crystal, case, method, remark, quadrupole coupling C_Q of ¹⁷O [MHz]
a-Ga-Zn-O (cation ratio Ga:Zn = 5:1), "O atom (bonded to 3 Ga; 3.91 Å from the defect) at interstitial H (charge -1; as H on metal; nearest metals Ga at 1.7 Å, Zn at 1.7 Å, Ga at 3.0 Å, Ga at 3.1 Å and Ga at 3.2 Å)", LAK on r2SCAN geometries, such values missed their lab check; a learned potential made the glass; usually not the lowest form at this charge; includes a lasting rearrangement of the glass, 4.47